Simulation summary

| compound | symmetry | theory | remark | total magnetic moment per atom [μB per atom] |
|---|---|---|---|---|
| C3Hg2Ti4 | P-3m1 | r2SCAN | - | 0.0 |
| Cl4CuGa | P-43n | HSE06 | - | 0.0 |
| O6Sr2TiV | I4/mmm | r2SCAN+U | - | 0.0 |
| Cd3Cu2Ge2S8 | P-4 | r2SCAN | - | 0.0 |
| MoSi2-type HfPd2 | - | r2SCAN | - | 0.0 |
| CsAlGeO4 | Pmma | r2SCAN | - | 0.0 |
| ClMoS7Se8Si7 | P1 | optB88-vdW | the magnetic order is undecided | 0.1 |
| FeLaSi2 | Cmcm | r2SCAN | - | 0.0 |